First-principles data

Within MGGAC, LiNbO3-type MgTiO3 (space group R3c) (+2.25% uniaxial strain along [1-100]) is found to have a directionally averaged hole effective mass (harmonic mean) of 2.120 m0. Within rev-vdW-DF2, TiSOCl6 (space group P-1) (at 2 GPa) is found to have a directionally averaged hole effective mass (harmonic mean) of 2.321 m0. Ag3TlGa2Te6 (space group I-4) was studied in r²SCAN, where its directionally averaged hole effective mass (harmonic mean) equals 0.115 m0, its Hill shear modulus equals 15.55 GPa, its aggregate Young's modulus Y (VRH) equals 41.61 GPa, its elastic stiffness coefficient c11 equals 56.51 GPa and its elastic stiffness coefficient c12 equals 35.99 GPa. C₆H₈N₂O₂S (space group P2₁/c) was studied in vdW-DF-C09 (remark: doubtful), where its directionally averaged hole effective mass (harmonic mean) equals 4.059 m0. Pb2HfZrF12 (space group C222) was studied in r²SCAN, where its directionally averaged hole effective mass (harmonic mean) equals 0.914 m0. Within r²SCAN, BaS₆Ta₂ (space group C2/m) is found to have a directionally averaged hole effective mass (harmonic mean) of 0.598 m0. Within r²SCAN, chalcostibite CuS₂Sb is found to have a directionally averaged hole effective mass (harmonic mean) of 6.054 m0. Within r²SCAN, ordered Mg₀.₂Zn₀.₈O (space group Immm) (+2% biaxial (001) strain at constant perpendicular cell length) (remark: doubtful) is found to have a directionally averaged hole effective mass (harmonic mean) of 0.912 m0. Within r²SCAN, Mg₅P₄Sr (space group P3̄m1) is found to have a directionally averaged hole effective mass (harmonic mean) of 0.363 m0. O₃SrZr (space group Pnma) (+3% biaxial (100) strain at constant perpendicular cell length) was studied in r²SCAN (remark: doubtful), where its directionally averaged hole effective mass (harmonic mean) equals 7.333 m0. PbS₄Te₂Zn₅ (space group R3) was studied in PBEsol, where its directionally averaged hole effective mass (harmonic mean) equals 0.440 m0 and its median optical transition energy equals 4.722 eV. Br₂Cl₄Ge₃ (space group P3̄m1) was studied in SCAN+rVV10 (remark: doubtful), where its directionally averaged hole effective mass (harmonic mean) equals 1.231 m0.